LDA run on C₄F₆ (space group R3̄m, #166), pressure: 6 GPa finished: calculated smallest direct gap = 5.800 eV
r²SCAN run on TiTaO4 (space group P2/c) finished: average volume per atom = 11.2 Å^3/atom